DFT-r2SCAN gives TaLaSr<sub>2</sub>N<sub>4</sub> (space group Pmn2<sub>1</sub>) a powder d of 9.02 pm/V, a largest d with pump and harmonic polarised alike of 19.2 pm/V and a Miller ratio of 0.112 pm/V.
DFT-r2SCAN gives ReK<sub>2</sub>H<sub>9</sub> (space group P-62m) a powder d of 0.04 pm/V, a largest d with pump and harmonic polarised alike of 0.06 pm/V and a Miller ratio of 0.009 pm/V.
DFT-r2SCAN predicts that chalcopyrite SnCdP<sub>2</sub> (space group I-42d) has a powder d of 109 pm/V, a largest d with pump and harmonic polarised alike of 149 pm/V and a Miller ratio of 0.123 pm/V.
DFT-r2SCAN predicts that VTl<sub>3</sub>S<sub>4</sub> (space group I-43m) has a powder d of 14.9 pm/V, a largest d with pump and harmonic polarised alike of 20.4 pm/V, a refractive index of 2.729 and a Miller ratio of 0.056 pm/V.
DFT-r2SCAN gives HgCsBr<sub>3</sub> (space group P3<sub>1</sub>21) a powder d of 0.01 pm/V, a largest d with pump and harmonic polarised alike of 0.01 pm/V and a Miller ratio of 0.000 pm/V.
DFT-r2SCAN predicts that Ba<sub>2</sub>NbO<sub>9</sub>P<sub>2</sub>F (space group P2<sub>1</sub>) has a powder d of 0.52 pm/V, a largest d with pump and harmonic polarised alike of 0.90 pm/V and a Miller ratio of 0.072 pm/V.
DFT-r2SCAN predicts that La<sub>4</sub>Sr<sub>3</sub>O<sub>9</sub> (space group Cc) has a powder d of 0.88 pm/V, a largest d with pump and harmonic polarised alike of 1.97 pm/V and a Miller ratio of 0.027 pm/V.
DFT-r2SCAN predicts that Ca<sub>4</sub>SbAsO (space group I4mm) has a powder d of 2.67 pm/V, a largest d with pump and harmonic polarised alike of 4.19 pm/V and a Miller ratio of 0.011 pm/V.
DFT-r2SCAN predicts that InAlSb2 (space group I-42d) has a powder d of 123 pm/V, a largest d with pump and harmonic polarised alike of 168 pm/V and a Miller ratio of 0.092 pm/V.
DFT-r2SCAN gives GaAlTeS (space group P3m1) a powder d of 19.4 pm/V, a largest d with pump and harmonic polarised alike of 29.7 pm/V and a Miller ratio of 0.098 pm/V.
DFT-r2SCAN predicts that MoWSeS<sub>3</sub> (space group P3m1) has a powder d of 2.85 pm/V, a largest d with pump and harmonic polarised alike of 4.08 pm/V and a Miller ratio of 0.002 pm/V.
DFT-r2SCAN gives YCd4O(BO3)3 (space group Cm) a powder d of 2.18 pm/V, a largest d with pump and harmonic polarised alike of 3.79 pm/V and a Miller ratio of 0.128 pm/V.
DFT-r2SCAN predicts that Al<sub>2</sub>YN<sub>3</sub> (space group Cmc2<sub>1</sub>) has a powder d of 2.61 pm/V, a largest d with pump and harmonic polarised alike of 3.50 pm/V and a Miller ratio of 0.039 pm/V.
DFT-r2SCAN gives ZnSr<sub>2</sub>P<sub>2</sub> (space group Cmc2<sub>1</sub>) a powder d of 5.45 pm/V, a largest d with pump and harmonic polarised alike of 10.4 pm/V and a Miller ratio of 0.014 pm/V.
DFT-r2SCAN gives CaAlSiH (space group P3m1) a powder d of 142 pm/V, a largest d with pump and harmonic polarised alike of 281 pm/V and a Miller ratio of 0.103 pm/V.
DFT-r2SCAN predicts that GaSr<sub>3</sub>Na<sub>3</sub>P<sub>4</sub> (space group P6<sub>3</sub>mc) has a powder d of 13.0 pm/V, a largest d with pump and harmonic polarised alike of 19.9 pm/V and a Miller ratio of 0.073 pm/V.
DFT-r2SCAN predicts that Mo<sub>3</sub>Se<sub>4</sub>S<sub>2</sub> (space group P3m1) has a powder d of 6.34 pm/V, a largest d with pump and harmonic polarised alike of 10.2 pm/V and a Miller ratio of 0.005 pm/V.
DFT-r2SCAN gives BaSrHfZrO6 (space group P21) a powder d of 0.15 pm/V, a largest d with pump and harmonic polarised alike of 0.26 pm/V and a Miller ratio of 0.004 pm/V.
DFT-r2SCAN gives CaLaNS (space group R3m) a powder d of 8.85 pm/V, a largest d with pump and harmonic polarised alike of 13.3 pm/V and a Miller ratio of 0.063 pm/V.
DFT-r2SCAN predicts that Ba<sub>4</sub>Sb<sub>2</sub>O (space group I4mm) has a powder d of 19.7 pm/V, a largest d with pump and harmonic polarised alike of 39.9 pm/V and a Miller ratio of 0.059 pm/V.
DFT-r2SCAN predicts that Hg<sub>2</sub>MgS<sub>3</sub> (space group Cmc2<sub>1</sub>) has a powder d of 17.1 pm/V, a largest d with pump and harmonic polarised alike of 29.2 pm/V and a Miller ratio of 0.116 pm/V.
DFT-r2SCAN predicts that ordered AgTe$_{0.5}$Se$_{0.5}$S (space group Cc) has a powder d of 71.0 pm/V, a largest d with pump and harmonic polarised alike of 141 pm/V and a Miller ratio of 0.106 pm/V.
DFT-r2SCAN gives IrNb<sub>3</sub>P<sub>6</sub>O<sub>24</sub> (space group R3) a powder d of 19.5 pm/V, a largest d with pump and harmonic polarised alike of 27.5 pm/V and a Miller ratio of 0.832 pm/V.
DFT-r2SCAN gives BeZn<sub>3</sub>Te<sub>4</sub> (space group I-42m) a powder d of 30.6 pm/V, a largest d with pump and harmonic polarised alike of 41.8 pm/V and a Miller ratio of 0.106 pm/V.
DFT-r2SCAN predicts that orthorhombic ZnCl<sub>2</sub> has a powder d of 0.86 pm/V, a largest d with pump and harmonic polarised alike of 1.53 pm/V and a Miller ratio of 0.110 pm/V.
DFT-r2SCAN predicts that Pr<sub>4</sub>NS<sub>3</sub>Cl<sub>3</sub> (space group P6<sub>3</sub>mc) has a powder d of 5.90 pm/V, a largest d with pump and harmonic polarised alike of 14.4 pm/V and a Miller ratio of 0.076 pm/V.
DFT-r2SCAN predicts that WPdSrO<sub>6</sub> (space group P312) has a powder d of 3.77 pm/V, a largest d with pump and harmonic polarised alike of 5.46 pm/V and a Miller ratio of 0.052 pm/V.
DFT-r2SCAN gives CuAsO<sub>2</sub> (space group C2) a powder d of 3.86 pm/V, a largest d with pump and harmonic polarised alike of 6.84 pm/V and a Miller ratio of 0.076 pm/V.
DFT-r2SCAN predicts that AlSe (space group P-6m2) has a powder d of 10.5 pm/V, a largest d with pump and harmonic polarised alike of 15.2 pm/V and a Miller ratio of 0.087 pm/V.
DFT-r2SCAN gives NiSrO<sub>3</sub> (space group P6<sub>3</sub>mc) a powder d of 1.82 pm/V, a largest d with pump and harmonic polarised alike of 2.17 pm/V and a Miller ratio of 0.018 pm/V.
DFT-r2SCAN gives TiPb<sub>9</sub>O<sub>11</sub> (space group P4) a powder d of 2.32 pm/V, a largest d with pump and harmonic polarised alike of 2.93 pm/V and a Miller ratio of 0.017 pm/V.
DFT-r2SCAN gives cubic RbClO<sub>4</sub> a powder d of 0.37 pm/V, a largest d with pump and harmonic polarised alike of 0.51 pm/V, a refractive index of 1.437 and a Miller ratio of 0.309 pm/V. Experiment gives RbClO4 (Pnma) a refractive index of 1.4701 (at 589 nm).